First-principles data

## Li₃AgGe₂O₆ in P2₁
hybrid DFT (HSE06) results
remark: doubtful: the cell and its end members may not have kept one structure
energy of mixing ΔE_mix (reference states: Ag₂GeO₃ and Li₂GeO₃, both in space group P212121): 8.943 meV per atom